BCl3 adsorbed on bare rutile SnO2(110) (coverage 0.78 per nm², intact) was studied in ωB97M-V//r²SCAN+rVV10 (remark: not checked against measurements; depends on the slab's thickness; at best metastable, as a reacted form is lower in r2SCAN+rVV10), where its adsorption energy (negative if bound) equals -1.20 eV. monomeric trimethylaluminum on bare GaSb(110) (0.63 intact molecules per nm²) was studied in r²SCAN+rVV10 (remark: this method missed its lab check; counts from the monomer, though the vapour can be largely dimers), where its adsorption energy (negative if bound) equals -1.04 eV. CO adspecies on the Si termination of C54 TiSi2(111) was studied in optB88-vdW//rev-vdW-DF2 (remark: the same calculation in rev-vdW-DF2 missed its lab check), where its adsorption energy (negative if bound) equals -1.28 eV and its formation energy (against CH4(g), H2O(g) and H2(g)) equals 1.35 eV. HfCp(NMe2)3 adsorbed on bare α-MoO3(010) (0.77 intact molecules per nm²) was studied in rev-vdW-DF2//r²SCAN+rVV10 (remark: not checked against measurements; the gap nearly closes, so it's sensitive to the cell and method), where its adsorption energy (negative if bound) equals -1.17 eV. Sn(NMe2)4 adsorbed on β-Si3N4(0001) with 6.0 OH and 6.0 NH per nm² (coverage 0.67 per nm², intact) was studied in RPBE-D3//r²SCAN+rVV10 (remark: not checked against measurements; the surface is metastable, as it has a lower form), where its adsorption energy (negative if bound) equals -1.17 eV. Within ωB97M-V//r²SCAN+rVV10, HNMe2 adsorbed on bare wurtzite ZnO(10-10) (coverage 0.75 per nm², intact) is found to have an adsorption energy (negative if bound) of -1.71 eV. SiH4 adsorbed on Si(100)-(2×1), with one NH2 and one H on each dimer, and every NH2 on the same side of the row (coverage 0.85 per nm², intact) was studied in RPA+rSE@PBEsol//r²SCAN+rVV10 (remark: not checked against measurements), where its adsorption energy (negative if bound) equals -0.20 eV. Within RPBE-D3//r²SCAN+rVV10, BF3 adsorbate on 4H-SiC(0001) with a complete Si–OH termination layer (1.02 intact molecules per nm²) (remark: not checked against measurements; an idealized termination) is found to have an adsorption energy (negative if bound) of -0.13 eV. Within vdW-DF2, BuOH adsorbed on W(110), with half a layer of O in threefold hollows (2×1) (coverage 0.88 per nm², intact) (remark: not checked against measurements) is found to have an adsorption energy (negative if bound) of -0.89 eV. BH2OC(CF3)(CHC(CF3)(O)) adsorbed on the Ir(211) surface was studied in rev-vdW-DF2 (remark: this method missed its lab check; a bond is so stretched that an adsorbate may be little more than its pieces; some starts fell apart, so it may be short-lived), where its adsorption energy (negative if bound) equals -2.74 eV and its formation energy (against BH3(g), H2O(g), CH4(g), HF(g) and H2(g)) equals 5.44 eV. AsH3 adsorbate on non-crystalline SiO2 with an areal density of 4.1 OH groups per nm² (0.69 intact molecules per nm²) was studied in rev-vdW-DF2//r²SCAN+rVV10 (remark: the same calculation in r2SCAN+rVV10 missed its lab check; one small patch, and a learned potential made the glass; the surface is metastable, as it has a lower form), where its adsorption energy (negative if bound) equals -0.40 eV. octafluorocyclobutane adsorbed on hydroxylated monoclinic HfO2(-111), with 2.3 terminal OH and 2.3 bridging OH per nm² (coverage 0.76 per nm², intact) was studied in ωB97M-V//r²SCAN+rVV10 (remark: not checked against measurements), where its adsorption energy (negative if bound) equals -0.65 eV. CO2 on an otherwise clean Rh(111) surface (1.01 intact molecules per nm²) was studied in vdW-DF2 (remark: the same calculation in r2SCAN+rVV10 missed its lab check), where its adsorption energy (negative if bound) equals 0.21 eV. Within rev-vdW-DF2, TaI3 adsorbed on Si-terminated TaSi2(10-12) (remark: this method missed its lab check; the surface itself rearranges) is found to have an adsorption energy (negative if bound) of -5.16 eV and a formation energy (against Ta(s), HI(g) and H2(g)) of -4.74 eV. atomic I adsorbed on Al-terminated θ-CuAl2(001) was studied in rev-vdW-DF2 (remark: this method missed its lab check), where its adsorption energy (negative if bound) equals -2.84 eV and its formation energy (against HI(g) and H2(g)) equals -1.72 eV. ZrCl4 on an otherwise clean Ni(111) surface (1.20 intact molecules per nm²) was studied in vdW-DF2 (remark: the same calculation in r2SCAN+rVV10 missed its lab check), where its adsorption energy (negative if bound) equals -0.84 eV. Within rev-vdW-DF2, AlCl3 adsorbed on Al-terminated RuAl(100) (remark: this method missed its lab check) is found to have an adsorption energy (negative if bound) of -2.54 eV and a formation energy (against Al(s), HCl(g) and H2(g)) of -5.55 eV. HfCl4 adsorbed on H-terminated Ge(100)-(2×1) with one H per dimer atom (0.78 intact molecules per nm²) was studied in RPA+rSE@PBEsol//r²SCAN+rVV10 (remark: not checked against measurements), where its adsorption energy (negative if bound) equals -0.67 eV. Within rev-vdW-DF2, HI on 1 ML fcc-site H preadsorbed on Ru(0001) (0.99 intact molecules per nm²) (remark: not checked against measurements) is found to have an adsorption energy (negative if bound) of -0.22 eV. atomic H adsorbed on GaN(0001), with H on three in four of the top Ga atoms (coverage of 0.95 nm⁻²) was studied in ωB97M-V//r²SCAN+rVV10 (remark: not checked against measurements; the slab has an unscreened polarization field; at best metastable, as a reacted form is lower in r2SCAN+rVV10; a bond of the surface opens), where its adsorption energy (negative if bound) equals -0.89 eV and its adsorption energy (against half a free H2 molecule) equals 1.46 eV. Within ωB97M-V//r²SCAN+rVV10, pyridine adsorbed on bare Si0.5Ge0.5(100), with buckled dimers (p(2×2)) (coverage 0.82 per nm², intact) (remark: the same calculation in r2SCAN+rVV10 missed its lab check; one random arrangement of the alloy) is found to have an adsorption energy (negative if bound) of -2.02 eV. CH3OH(ads) on Co(0001) was studied in optB88-vdW//rev-vdW-DF2 (remark: the same calculation in rev-vdW-DF2 missed its lab check), where its adsorption energy (negative if bound) equals -0.61 eV and its formation energy (against CH4(g), H2O(g) and H2(g)) equals 0.54 eV. Within rev-vdW-DF2, clean Si-Co-Si trilayer-terminated CoSi2(111) with adsorbed BF3 (0.91 intact molecules per nm²) (remark: not checked against measurements; at best metastable, as a reacted form is lower in r2SCAN+rVV10) is found to have an adsorption energy (negative if bound) of -0.20 eV. AlCl3 on the hydroxylated (001) facet of anatase-phase TiO2 carrying 4.7 terminal OH groups per nm² (0.78 intact molecules per nm²) was studied in ωB97M-V//r²SCAN+rVV10 (remark: not checked against measurements; the real surface's reconstruction is left out; counts from the monomer, though the vapour can be largely dimers), where its adsorption energy (negative if bound) equals -2.20 eV.